Simulation summary

According to rev-vdW-DF2, rhombohedral GeBi$_{2}$S$_{2}$Te$_{2}$ (space group R3m, rhombohedral) has a CBM effective mass of 0.20 m₀. At the GLLB-SC level, monoclinic Bi$_{4}$S$_{4}$ICl$_{3}$ (space group Pm, monoclinic) shows a CBM effective mass of 0.51 m₀. According to PBE, rhombohedral lutetium scandium nickel antimonide LuScNi$_{2}$Sb$_{2}$ (space group R3m, rhombohedral) (remark: doubtful: the gap is so narrow that the bands may be inverted) has a CBM effective mass of 0.77 m₀. According to PBE+D3, trigonal ordered SnSe$_{0.25}$S$_{1.75}$ (space group P3m1, trigonal) has a CBM effective mass of 0.39 m₀. At the WC level, monoclinic zinc tin trioxide (space group C2/m, monoclinic) shows a CBM effective mass of 0.25 m₀. According to r2SCAN, tetragonal Al$_{3}$As$_{2}$Sb (space group I-4m2, tetragonal) (remark: doubtful) has a CBM effective mass of 0.34 m₀. At the r2SCAN level, monoclinic Cd$_{6}$Zn$_{3}$HgSe$_{2}$Te$_{8}$ (space group C2, monoclinic) shows a CBM effective mass of 0.08 m₀. At the PBE+D3 level, an isolated sheet of monoclinic silver tetrachloroaluminate (space group C2/m, monoclinic) (layer number N = 1) shows a CBM effective mass of 0.45 m₀. According to PBEsol, tetragonal sodium silver gold fluoride NaAgAu$_{2}$F$_{8}$ (space group I422, tetragonal) has a CBM effective mass of 1.78 m₀. At the PBE level, orthorhombic HgZn$_{4}$Se$_{4}$Te (space group Imm2, orthorhombic) shows a CBM effective mass of 0.05 m₀. According to PBE, monoclinic Mg$_{2}$Cd$_{2}$Zn$_{2}$S$_{5}$O (space group Cm, monoclinic) has a CBM effective mass of 0.20 m₀. According to PBE, orthorhombic HfZr$_{2}$GeO$_{8}$ (space group Pmmm, orthorhombic) has a CBM effective mass of 0.36 m₀. According to PBEsol, orthorhombic Sc$_{4}$Y$_{2}$AlGaN$_{8}$ (space group Fmmm, orthorhombic) (remark: doubtful) has a CBM effective mass of 0.21 m₀. According to LDA, orthorhombic cesium potassium silver oxide Cs$_{3}$KAg$_{4}$O$_{4}$ (space group Imm2, orthorhombic) has a CBM effective mass of 0.43 m₀. At the PBE level, tetragonal ordered ZnSe$_{0.2}$Te$_{0.8}$ (space group I-4, tetragonal) shows a CBM effective mass of 0.09 m₀. According to LDA, rhombohedral SnBiSbTe$_{4}$ (space group R3m, rhombohedral) (remark: doubtful: the gap is so narrow that the bands may be inverted) has a CBM effective mass of 0.10 m₀. According to r2SCAN+D3(BJ), SnPt2S6 (space group C2/m) (remark: doubtful) has a CBM effective mass of 0.64 m₀. According to PBEsol, monoclinic rubidium germanium trichloride (space group P2$_{1}$/m, monoclinic) has a CBM effective mass of 0.99 m₀. According to PBE+D3(BJ), trigonal ZrAsBr (space group P3m1, trigonal) has a CBM effective mass of 0.81 m₀. According to PBEsol, CsKH2F4 (space group I422) has a CBM effective mass of 0.52 m₀. According to LDA, MgAs2O6 (space group C2/m) has a CBM effective mass of 0.42 m₀. According to PBE, monoclinic calcium zirconium titanium oxide Ca$_{2}$ZrTiO$_{6}$ (space group C2/m, monoclinic) has a CBM effective mass of 0.86 m₀. According to RPBE, rhombohedral lanthanum yttrium scandium oxide LaYSc$_{2}$O$_{6}$ (space group R3, rhombohedral) has a CBM effective mass of 1.64 m₀. According to PBEsol, Ba3B6Sn2O16 (space group P-1) has a CBM effective mass of 0.71 m₀.